At the DFT (r2SCAN) level, AgPtO2 (Pmmm, no. 47) shows a volume of 14.1 Å³ per atom.
According to DFT (r2SCAN), a (0001)-oriented Hf7Ir2N6 surface (R-3m, no. 166) (slab: large) has an adsorption energy of F by r2SCAN of -0.25 eV.
According to r²SCAN+rVV10, Mg (Fd-3m, no. 227) has a density of 1.74 g/cm³, an energy above competing phases of 80 meV/atom, a cohesive energy of 1.74 eV/atom and a states at Fermi level of 0.32 per eV per atom. Experiment gives Mg (P63/mmc) a cohesive energy of 145 kJ/mol (0 K). Experiment gives Mg (hex, P63/mmc) a density of 1.74 g/cm³.
At the DFT (r2SCAN) level, a dilute Zn impurity in Y16ZnSi11 (P-4, no. 81) shows a heat of solution of the dopant of 0.42 eV, a heat of solution of the dopant at saturation of 0.89 eV and a change of volume by one atom of the dopant of 1.3 Å³.
At the DFT (r2SCAN) level, Pd18P23S13 (P1, no. 1) shows a density of 5.17 g/cm³, an energy above competing phases of 52 meV/atom, a cohesive energy of 3.98 eV/atom and a states at Fermi level of 0.17 per eV per atom.
At the DFT (r2SCAN) level, Sc5Nb6N12 (R-3m, no. 166) shows a density of 6.38 g/cm³, an energy above competing phases of 54 meV/atom, a cohesive energy of 6.75 eV/atom and a states at Fermi level of 0.18 per eV per atom.
At the DFT (r2SCAN) level, Hf7Nb42Ge23 (Pm, no. 6) shows a bulk modulus of 172 GPa.
At the DFT (r2SCAN) level, CsAlGeO4 (Pmma) shows a volume of 16.8 Å³ per atom.
According to DFT (r2SCAN), TiNiCu2 (Pmmn, no. 59) has a root-mean-square Fermi velocity of 3.15 10⁵ m/s, a plasma frequency along a of 4.78 eV, a plasma frequency along b of 3.18 eV and a plasma frequency along c of 2.92 eV.
At the DFT (r2SCAN) level, Co5Ga2Ge2 (R-3m, no. 166) shows a computed band gap of 0.00 eV.
According to the study of a defect (r²SCAN, against HSE06's band edges), H in an interstitial position (H(i)) in cubic BAs (F-43m, no. 216) has a defect's formation energy in mid-gap, under the growth that favours it of 3.05 eV.
At the r²SCAN, without spin-orbit coupling, over all directions level, Tl4ZrO4 (P-1, no. 2) shows a mean electron effective mass of 1.00 electron masses.